Simulation summary

compound	symmetry	functional	E_f(V_Se) at the surface [eV]
GeAs2Se4	R-3m	r²SCAN+rVV10	1.55